First-principles data

DFT (r2SCAN) gives Ag₃Zn₂ in No. 71 an interband part of Im ε(ω) at a photon energy of 3 eV of 6.9 and an interband part of Im ε(ω) at a photon energy of 5 eV of 3.4.
DFT (r2SCAN) gives MnFeAl in No. 129 an interband part of Im ε(ω) at a photon energy of 3 eV of 11 and an interband part of Im ε(ω) at a photon energy of 5 eV of 7.4.
DFT (r2SCAN) gives Mg₂Ir₂Zn in No. 127 an interband part of Im ε(ω) at a photon energy of 0.5 eV of 4.2, an interband part of Im ε(ω) at a photon energy of 0.75 eV of 2.3, an interband part of Im ε(ω) at a photon energy of 1 eV of 5.5, an interband part of Im ε(ω) at a photon energy of 1.25 eV of 12, an interband part of Im ε(ω) at a photon energy of 1.5 eV of 23 and an interband part of Im ε(ω) at a photon energy of 2 eV of 29.
DFT (r2SCAN) gives MgAu₆Ge in No. 123 an interband part of Im ε(ω) at a photon energy of 0.5 eV of 118, an interband part of Im ε(ω) at a photon energy of 0.75 eV of 102, an interband part of Im ε(ω) at a photon energy of 1 eV of 47, an interband part of Im ε(ω) at a photon energy of 1.25 eV of 29, an interband part of Im ε(ω) at a photon energy of 1.5 eV of 20 and an interband part of Im ε(ω) at a photon energy of 2 eV of 14.
DFT (r2SCAN) gives Sr₂Pt₃InSi₄ in No. 115 an interband part of Im ε(ω) at a photon energy of 0.5 eV of 62, an interband part of Im ε(ω) at a photon energy of 0.75 eV of 31, an interband part of Im ε(ω) at a photon energy of 1 eV of 20, an interband part of Im ε(ω) at a photon energy of 1.25 eV of 18, an interband part of Im ε(ω) at a photon energy of 1.5 eV of 18 and an interband part of Im ε(ω) at a photon energy of 2 eV of 10.
DFT (r2SCAN) gives Ca₅Ag₂Sn in No. 140 an interband part of Im ε(ω) at a photon energy of 0.5 eV of 94, an interband part of Im ε(ω) at a photon energy of 0.75 eV of 49, an interband part of Im ε(ω) at a photon energy of 1 eV of 21, an interband part of Im ε(ω) at a photon energy of 1.25 eV of 14, an interband part of Im ε(ω) at a photon energy of 1.5 eV of 15 and an interband part of Im ε(ω) at a photon energy of 2 eV of 13.
DFT (r2SCAN) gives Ba₂Sr₃In₄ in No. 164 an interband part of Im ε(ω) at a photon energy of 0.5 eV of 53, an interband part of Im ε(ω) at a photon energy of 0.75 eV of 44, an interband part of Im ε(ω) at a photon energy of 1 eV of 30, an interband part of Im ε(ω) at a photon energy of 1.25 eV of 25, an interband part of Im ε(ω) at a photon energy of 1.5 eV of 19 and an interband part of Im ε(ω) at a photon energy of 2 eV of 11.
r²SCAN+rVV10 predicts that Pr₂BiN in No. 129 has an interband part of Im ε(ω) at a photon energy of 0.5 eV of 11, an interband part of Im ε(ω) at a photon energy of 0.75 eV of 9.4, an interband part of Im ε(ω) at a photon energy of 1 eV of 9.4, an interband part of Im ε(ω) at a photon energy of 1.25 eV of 8.9, an interband part of Im ε(ω) at a photon energy of 1.5 eV of 8.3 and an interband part of Im ε(ω) at a photon energy of 2 eV of 9.4.
DFT (r2SCAN) gives Ir₃Zn in No. 12 an interband part of Im ε(ω) at a photon energy of 3 eV of 19 and an interband part of Im ε(ω) at a photon energy of 5 eV of 7.8.
DFT (r2SCAN) predicts that Y₂Au₃Al₄Si in No. 115 has an interband part of Im ε(ω) at a photon energy of 3 eV of 15 and an interband part of Im ε(ω) at a photon energy of 5 eV of 6.9.
DFT (r2SCAN) predicts that Ca₂AuZnN in No. 11 has an interband part of Im ε(ω) at a photon energy of 0.5 eV of 21, an interband part of Im ε(ω) at a photon energy of 0.75 eV of 16, an interband part of Im ε(ω) at a photon energy of 1 eV of 10, an interband part of Im ε(ω) at a photon energy of 1.25 eV of 12, an interband part of Im ε(ω) at a photon energy of 1.5 eV of 9.0 and an interband part of Im ε(ω) at a photon energy of 2 eV of 5.8.
DFT (r2SCAN) predicts that stannite-type Cu₂HgSnSe₄ has an interband part of Im ε(ω) at a photon energy of 0.5 eV of 5.2, an interband part of Im ε(ω) at a photon energy of 0.75 eV of 5.6, an interband part of Im ε(ω) at a photon energy of 1 eV of 6.2, an interband part of Im ε(ω) at a photon energy of 1.25 eV of 9.0, an interband part of Im ε(ω) at a photon energy of 1.5 eV of 10 and an interband part of Im ε(ω) at a photon energy of 2 eV of 5.9.